DFT results

crystal & functional & remark & result \\
\hline
P21/c ZrO2(110) with a P6/mmm ScB2(0001) overlayer & r2SCAN+rVV10 & this method failed a lab check: work of separation & ideal work of separation (W_sep) 1.97 J/m² \\
F-43m ZnS(110) with a P63mc ZnO(11-20) overlayer, coincidence cell 2 & r2SCAN+rVV10 & - & ideal work of separation (W_sep) 0.638 J/m²; shortest interatomic distance across the interface 1.97 angstrom; interfacial dipole -0.515 eV \\